DFT results

ordered In0.25Al0.75As [P-43m, No. 215], calcium on the aluminum site, atomically ordered alloy by DD-RSH-CAM (remark: not converged with the cell's size; this method missed its lab check on levels) → free-to-bound emission linewidth at 300 K (electron capture in charge state 0) 0.28 eV
ordered In0.5Al0.5P [P-4m2, No. 115], manganese on the aluminum site by HSE06 (remark: this method missed its lab check on levels) → free-to-bound emission linewidth at 300 K (electron capture in charge state 0) 0.26 eV